Compound	System	Method	Remark	Effective correlation energy U_eff [eV]
peroxide O-O bond arising from self-trapping of holes (net charge +2) in the amorphous InGaZnO<sub>4</sub> network	on atoms within a few Å of an O site at the top of the valence band, originally bonded to Zn at 1.91 Å, In at 2.04 Å, In at 2.10 Å	HSE06 (relaxed in HSE06)	a learned potential made the glass; not checked against measurements, and a related check on crystals missed; one site in one model	-0.42